r2SCAN-L predicts that Y6Zn5Sn (C2/m, no. 12) has a density of electronic states g(E) within roughly 0.4 eV on either side of the Fermi level of 0.715 states/eV per atom.
PBEsol gives the (100) face of BaSe2S (P-421m, no. 113) (3.5 Å film) a VBM depth below vacuum of 4.31 eV.
PBEsol predicts that the Va(Te)^{0} defect in Y2O2Te (I4/mmm, no. 139) (25-atom cell, from the pure elements) has a formation enthalpy of 3.49 eV.
WC predicts that InAlS3 (R3c, no. 161) (remark: doubtful: it includes the strain energy of another functional's geometry) has a formation enthalpy of -0.83 eV per atom.